Calculated properties

formula	space group	system	theory	remark	result
gas-phase reaction ReBr5 → ReBr4 + Br	-	-	CCSD(T)//PBE0-D3(BJ)	a ground state's spin is unsure	bond dissociation enthalpy (BDE) at 298 K 195.3 kJ/mol
Ru	P6₃/mmc	triangular 10-atom Ru islands on the (0001) surface, 6×6 cell, unreconstructed, 1 ML high in bulk stacking, all A-step edges (square microfacets) vs. all B-step edges (triangular microfacets)	r²SCAN+rVV10 on rescaled PBEsol geometries	not checked against measurements; includes the corners and the periodic images	energy difference between A-step and B-step islands (EA − E_B) 1395 meV; [E(A-step island) − E(B-step island)]/(perimeter in atomic spacings) 104 meV
AlMe3 adsorbed on the bare (110) surface of RuAl	-	molecular adsorption, coverage 1.00 nm⁻²	vdW-DF2	-	minimum Al-Ru distance between adsorbate Al and surface Ru 2.66 angstrom
gaseous GaBr3	-	-	rev-vdW-DF2//r²SCAN+rVV10	only r2SCAN+rVV10 has a lab check's verdict	dimerisation energy per dimer, negative if bound -0.80 eV
perovskite polymorph of CaTiO₃	-	(001) layer, -3% equibiaxial strain, Pm space group, pc axes a ≤ b	r²SCAN+rVV10	this method missed its lab check; the cell is polar, so this may be a frozen ferroelectric's response; r2SCAN+rVV10 missed a lab check of how strain shifts anatase's soft mode	ω_soft (E ∥ a) 153 cm-1; b-axis soft-mode frequency 159 cm-1; frequency of the c-polarised soft phonon 132 cm-1; soft-mode fraction of the ionic dielectric tensor component ε_ion,aa 0.10; fractional soft-mode contribution to ε_ion along b 0.17; ratio of the soft-mode dielectric strength to the ionic permittivity along c 0.27
a-As₂Se₃	-	reaction As-As + H2O → As-OH + H-As of one molecule with one As-As bond, at one 2.52 Å bond picked for a low transition state, with the attacked As bonded to 2 Se and 1 As, and the leaving As to 2 Se and 1 As at angles of 86° and 96° to the bond, with the molecule beside it, before it reacts	r²SCAN+rVV10	a learned potential made the glass	atoms-in-molecules (AIM) charge on the As undergoing attack 0.61 e; Bader charge on the leaving As atom 0.34 e; q_Bader(O of the molecule) -1.21 e; Bader charge q(H) of the transferred atom 0.62 e
AlN	-	Al_N center, charge +3, spin 1/2, about C1 symmetry, nucleus: Al with 4 N at 1.87 to 1.91 Å, 4.68 Å from the atom with the most spin	DD-PBE0 on HSE06 geometries	this charge is never the stable one	e²qQ/h of ²⁷Al -3.69 MHz; spin density integrated over the atom's Voronoi cell 0.010 electrons
Rh(CH3NC(CH3)NCH2)(CO)2 adsorbed on Rh(111) precovered with 23.5 B per nm²	-	1.57 nm² cell	RPBE//rev-vdW-DF2	the same calculation in rev-vdW-DF2 missed its lab check on clean surfaces; the surface itself rearranges; the layer rearranges into a lower form than its reference; an adsorbed state may be short-lived; a bond is so stretched that an adsorbate may be little more than its pieces; a ligand is bound by another atom than usual; the search may have missed a lower arrangement of the layer; it binds differently on the clean surface	change in E_ads with respect to the pristine surface (positive = less strongly bound) -0.73 eV
gaseous hydrogen cyanide (HCN)	-	N atom (bonded to C), isolated molecule	HSE06 ΔSCF on r²SCAN+rVV10 geometries	-	N 1s core-electron binding energy (CEBE) relative to vacuum after calibration to a single measured line 406.76 eV; shift in N 1s core ionisation energy relative to nitrogen attached to 3 H in NH₃ gas 1.24 eV
amorphous Al₂O₃ with 7.2 OH/nm²	-	MoO2Cl2 adsorbed on a full inhibitor layer of hexanethiol (bound by HexSH + OH* → C6H13S* + H2O; 4.5 per nm²), 10 Pa gas pressure, 1.11 nm² cell	transition-state theory on rev-vdW-DF2//r²SCAN+rVV10	not checked against measurements; one patch of a glass that a learned potential made; the slab has a lower form; with estimated vibrations	log₁₀ of the equilibrium fractional surface coverage of the undissociated molecule at 400 °C, reactions excluded -11.9
rock-salt SnP	Fm3̄m	J ∥ [110] on (001), single crystal, Fuchs-Sondheimer-type diffuse surfaces with p = 0	r²SCAN + a Boltzmann size-effect model	not checked against measurements; its bulk resistivity comes from a calculation that missed its lab check	resistivity of a 5 nm wide square wire at 295 K 28.6 μΩ cm; resistivity of a 10 nm wide square wire at 295 K 18.6 μΩ cm; resistivity of a 20 nm wide square wire at 295 K 13.6 μΩ cm
SiC adsorbed on Al-terminated theta-CuAl₂(001)	-	-	rev-vdW-DF2	this method missed its lab check	E_form (ref. CH₄(g), SiH₄(g), H₂(g)) 1.91 eV
a-Hf₂Si₂O₅N₂	-	reaction Si-N + H2O → Si-OH + H-N of one molecule with one Si-N bond, at one 1.69 Å bond picked as typical, with the attacked Si bonded to 2 O and 2 N, and the leaving N to 3 Si at angles of 120° and 151° to the bond, in the product	r²SCAN+rVV10	a learned potential made the glass; other bonds change too; the attacked bond doesn't fully break	atoms-in-molecules (AIM) charge on the Si undergoing attack 3.19 e; Bader charge on the leaving N atom -2.01 e; q_Bader(O of the molecule) -1.48 e; Bader charge q(H) of the transferred atom 0.43 e
1:1:1 amorphous In-Ga-Mg oxide (In:Ga:Mg atomic ratio)	-	-	TASK	a learned potential made the glass; not checked against measurements	average effective mass of electrons 0.357 mₑ
clean (100)-oriented TiN surface	-	Cl atom (bonded to Ti of the surface) of reacted Si(nPr)Cl3 (split into C3H7Cl2Si (on Ti) and Cl (on Ti)), adsorption density 0.86 nm⁻²	r²SCAN on r²SCAN+rVV10 geometries	other products may be lower	Bader atomic charge q(Cl) in the electronic ground state -0.70 e; Bader charge on Cl in the core-hole state, including the charge of the hole -0.02 e; core-hole-induced increase in the adsorbate's Bader electron count (overestimates CT) 0.42
Ir(111) surface with a 1/4 ML (2×2) oxygen overlayer in fcc hollow sites	-	C atom (bonded to 3 F and C) of intact adsorbed CF3COOH, adsorption density 0.98 nm⁻²	PBEsol ΔSCF on r²SCAN+rVV10 geometries	not checked against measurements; at best metastable, as a reacted form is lower; a bond of the surface opens	C 1s binding energy shift with respect to C bound to 3 F and another C in gaseous CF₃COOH (adsorbate-free surface's work function added) -2.21 eV
amorphous InGaZnO₄	-	In atom (neighbours O at 2.09, 2.11, 2.12, 2.13 and 2.15 Å; nearest metal Ga at 2.93 Å; 2.5 Å from the defect) at an O vacancy (charge +1; the missing O was bonded to 1 In, 1 Ga and 2 Zn; nearest metals Ga at 1.9 Å, Zn at 2.0 Å, In at 2.5 Å, Zn at 2.6 Å and Zn at 3.3 Å)	LAK on r²SCAN geometries	a learned potential made the glass; it may ionize in a larger cell; this form is never the stable one in HSE06	s-orbital spin population in the atom's PAW sphere 0.006 electrons; p-projected spin density integrated over the atomic PAW sphere 0.002 electrons; spin-up minus spin-down d occupation in the atom's PAW sphere 0.003 electrons
Si–O scission in Si(OH)₃-OH by HCl(aq)	-	3 additional explicit water molecules, 1 M preassociated etchant, associative pathway	ωB97M-V/SMD//B3LYP-D4	this method missed its lab check	relative electronic energy of the pre-reactive complex (separated reactants set to zero) -47.6 kJ/mol; Eel(TS1) − Eel(separated reactants) for Si–Cl bond formation with 2 H transfers -3.0 kJ/mol; E_elec rel. to isolated reactants (INT, adduct) -7.5 kJ/mol; electronic energy of the second transition state (Si–O bond breaking) with respect to the isolated reactants 12.2 kJ/mol; electronic energy of the exit-channel complex relative to the separated-reactant asymptote -12.3 kJ/mol
zinc-blende GaSb	F-43m	Cu on Ga's site	DD-RSH-CAM	a further charge may be stable; this method missed its lab check	most positive stable charge state 0.00 e; lowest value of q among the stable charge states -2 e
the gas-phase reaction HfCpCl3 + SiH3OSiOSiH3 → Hf(SiCl(OSiH3)2)CpCl2	-	second reactant: a molecular model of a twofold Si, which is a silylene; surface modeled: silica	PBE0-D3(BJ)//ωB97X-D3(BJ)	not checked against measurements	enthalpy change from reactants to products at 298 K -80.0 kJ/mol
W(110) (clean surface)	-	inhibitor layer of thiophene (bound by thiophene → C4H4S*), 1.48 nm² periodic slab model	r²SCAN+rVV10	this method missed its lab check on layers' densities and losses	saturation density of molecules, until sites are exhausted or further molecules bind over 2.0 eV more weakly than the first 2.7 molecules per nm²
GaN:S (P6₃mc) with [S] = 6.1×10²⁰ cm⁻³ (1.39% of N sites)	-	non-SOC calculation, ordered array of neutral impurities, host at its undoped r2SCAN lattice constants	r2SCAN meta-GGA	not checked against measurements	doped-to-undoped band velocity ratio at the Fermi surface, corrected for supercell band folding 0.99; Fermi-surface spectral weight of the unfolded band 98 %; S character of the band at the Fermi surface 0.5 %; projection of the pristine host band onto the atom the dopant replaces, at the Fermi surface 0.9 %
vapor-phase conversion of RhCl(PF₃)₂ into Rh(SiH₂Cl)Cl₂(PF₃)₂ via SiH₂Cl₂ oxidative addition	-	-	transition-state theory with Eckart tunneling on r²SCAN-D4//ωB97X-D3(BJ)	the same calculation in ωB97M-V missed its lab check on rates; overstated, as the saddle lies below the reactants; may be far slower at low pressure	log10 of the bimolecular rate constant in cm³/(molecule·s) at 100 °C (high-pressure limit) -10.3; log10 of the bimolecular rate constant in cm³/(molecule·s) at 200 °C (high-pressure limit) -11.4; log10 of the bimolecular rate constant in cm³/(molecule·s) at 300 °C (high-pressure limit) -12.2; log10 of the bimolecular rate constant in cm³/(molecule·s) at 400 °C (high-pressure limit) -12.7
amorphous oxide with a metal composition of In:Ga:Zn = 1:4:1	-	O atom (bonded to 2 Ga and 1 Zn; 3.49 Å from the defect) at interstitial H (charge -1; as a hydroxyl; nearest metals Ga at 2.4 Å, Zn at 2.6 Å, In at 2.8 Å, In at 2.9 Å and Ga at 3.2 Å)	r2SCAN meta-GGA	such values missed their lab check; a learned potential made the glass; metals trap two of the electrons, and in HSE06 such forms are almost never as stable as charge +1	¹⁷O quadrupole coupling constant (C_Q) 6.35 MHz; quadrupolar asymmetry parameter ηQ 0.69
product adduct in the gas-phase ligand-exchange reaction of Ga(CH₃)₃ with AlCl₃ to give Ga(CH₃)₂Cl and Al(CH₃)Cl₂	-	singlet state	ωB97M-V//ωB97X-D3(BJ)	not checked against measurements	enthalpy relative to the separated reactants at 298 K -138.8 kJ/mol
(110) surface of molybdenum with a 2×1 superstructure of oxygen in threefold hollows at half-monolayer coverage	-	surface O atom (bonded to 3 Mo, and to Hf of the adsorbate; 0.2 Å above the adsorbate-free surface's top heavy atom; one of 2 alike) beside intact adsorbed HfI4, adsorption density 0.89 nm⁻²	r²SCAN+rVV10	-	shortest O–Mo bond length 2.04 angstrom; O-Mo bond length (max) 2.24 angstrom; substrate–adsorbate bond distance d(O–Hf) 2.01 angstrom
amorphous In-Ga oxide (In:Ga = 1:5)	-	O atom (neighbours Ga at 1.85 Å (which has 4 O), Ga at 2.16 Å (5 O), In at 2.18 Å (4 O), Ga at 2.33 Å (6 O); 2.43 Å from the defect) at an O vacancy holding one H (charge 0; as H on metal; the missing O was bonded to 3 Ga; nearest metals Ga at 1.8 Å, Ga at 2.1 Å, Ga at 2.3 Å, Ga at 3.2 Å and Ga at 3.3 Å)	LAK on r²SCAN geometries	not checked against measurements; a learned potential made the glass; it may ionize in a larger cell; this form is never the stable one in HSE06	¹⁷O Fermi contact term -71.0 MHz; smallest-magnitude ¹⁷O A-tensor principal component -57.0 MHz; ¹⁷O hyperfine tensor eigenvalue of second-largest magnitude -57.0 MHz; largest-magnitude principal value of the ¹⁷O hyperfine tensor -98.0 MHz
clean m-HfO₂(001)	-	surface Hf atom (bonded to 6 O, and to S of the adsorbate; 1.0 Å below the adsorbate-free surface's top heavy atom) beside reacted EtSH (split into C2H5S (on Hf) and H (on O)), adsorption density 0.95 nm⁻²	r²SCAN ΔSCF on r²SCAN+rVV10 geometries	its lab check passed, but had no case like this; the surface is metastable, as it has a lower form; other products may be lower; less sure for a transition metal in a compound	ΔBE(Hf 4f7/2) vs. the substrate peak 0.14 eV; Hf 4f7/2 XPS shift due to initial-state effects, measured from the substrate's own peak 0.13 eV; final-state component of the Hf 4f7/2 CLS (referenced to the substrate line) 0.01 eV
non-defect Al-O bond near the interface of a-In₃GaZn₂O₈ covered by a-Al₂O₃	-	2.8 Å into the amorphous Al2O3 from interface 2, total charge 0, reaction: Al-O + H2O → Al-OH + H-O	r²SCAN+rVV10 + transition-state theory with a kT/h prefactor	one path at one site in one model; the bonds that change differ from those named; may include a change elsewhere in the stack; not checked against measurements	log10(kf/s⁻¹) with zero-point energy correction at 125 °C 7.7; log10(kf/s⁻¹) with zero-point energy correction at 400 °C 10.0
Ta/N co-substituted polar orthorhombic Hf₀.₅Zr₀.₅O₂, Ta at 3.12% of the cation sublattice and N at 1.56% of the anion sublattice	-	fully relaxed, one Zr₁₆Hf₁₅TaO₆₃N special quasirandom structure (SQS), single-domain, x_1 along the long axis and x_3 along P, with P referenced to fluorite	DFT (PBEsol)	not checked against measurements	piezo coefficient d33 -2.0 pm/V; piezo coefficient d31 -2.8 pm/V; piezo coefficient d32 -2.4 pm/V; piezo coefficient d15 -3.1 pm/V; piezo coefficient d24 8.8 pm/V; effective thin-film piezoelectric constant d33,f, clamped in plane, along c -3.67 pm/V
a free-standing (110) film of 8 cation layers cut from anatase (I41/amd) TiO2	-	bare	one-shot HSE06 on r²SCAN+rVV10 orbitals and geometries	not checked against measurements	surface formation energy (mean of both faces) 1.20 J/m^2
amorphous SiO₂ with 4.1 OH/nm²	-	inhibitor layer of benzotriazole (bound by benzotriazole + OH* → C6H4N3* + H2O), 1.45 nm² periodic slab model	HSE06-D3(BJ)//r²SCAN+rVV10	r2SCAN+rVV10 missed its lab check on layers' densities and losses; one patch of a glass that a learned potential made; the slab has a lower form	reaction energy per additional molecule on increasing the coverage from 0 to 0.7 nm⁻² 0.04 eV; reaction energy per additional molecule on increasing the coverage from 0.7 to 1.4 nm⁻² 0.11 eV